DFT results

With r²SCAN+SOC, we obtain for Pb<sub>2</sub>Si<sub>3</sub>C<sub>3</sub> in Pm a cell volume per atom of 16.5 A^3/atom.

With rSCAN, we obtain for MgBeSi<sub>2</sub>As<sub>4</sub> in I-4 a m<sub>e</sub>* of 0.38 m_e.

With PET-MAD-S 1.6 (machine-learned potential), we obtain for La<sub>2</sub>GeCN<sub>4</sub>F<sub>2</sub> in C2/m a shear modulus (VRH average) of 29.72 GPa, an aggregate Young's modulus Y (VRH) of 75.25 GPa, a highest Γ-point phonon frequency of the simulation cell of 1958 cm⁻¹, a Poisson's ratio from the Hill-averaged bulk and shear moduli of 0.266, a longitudinal wave velocity of the polycrystalline aggregate of 4.292 km/s and a polycrystalline shear wave velocity of 2.423 km/s.

Calculations on AgCuAsO<sub>4</sub> in I-4 with r²SCAN yield a m<sub>e</sub>* of 2.34 m_e.

Calculations on FePTe in P2<sub>1</sub>/c with MACE-MPA-0 (machine-learned potential) yield a cell volume per atom of 16.1 A^3/atom.

Calculations on CsKO<sub>2</sub>Cl in Cm with GGA-PBEsol yield a minimum optical phonon frequency ω<sub>min</sub> at the Γ point (imaginary modes negative) of 53.41 cm⁻¹.

With r²SCAN+rVV10, we obtain for AtCl<sub>3</sub> in Cmc2<sub>1</sub> (+1.8% shear strain between [100] and [001]) an elastic strain energy of 0.153 meV atom⁻¹ and a shear stress of 0.088 GPa.

Calculations on ordered Mg<sub>2</sub>Ge<sub>0.5</sub>Si<sub>0.5</sub>O<sub>4</sub> in P3m1 (on the lattice of Mg4SnSiO8) with HSE yield a computed energy band gap of 5.50 eV.

Calculations on ordered WS<sub>1.5</sub>Te<sub>0.5</sub> in P3m1 (+2% uniaxial strain along [11-20], other dimensions held) with r²SCAN+D3(BJ) (remark: without LO-TO splitting) yield a highest optical phonon frequency at Γ of 421 cm⁻¹.

Calculations on W<sub>3</sub>S<sub>5</sub>Te in Cm with r²SCAN+D3(BJ) yield a minimum optical phonon frequency ω<sub>min</sub> at the Γ point (imaginary modes negative) of 116.3 cm⁻¹.

Calculations on Ba2CaWO6 in C2/m with r²SCAN yield a lattice parameter along the a axis of 10.28 Å, a unit-cell parameter b of 5.933 Å, a lattice constant c of 5.962 Å, a theoretical density of 6.655 g/cm^3, an average nearest-neighbor distance of 2.131 Å and a lattice angle β of the conventional cell of 125.3 degrees.

Calculations on Hf<sub>2</sub>N<sub>2</sub>Se in P-3m1 with GGA-PBEsol yield a static dielectric constant of 23.6.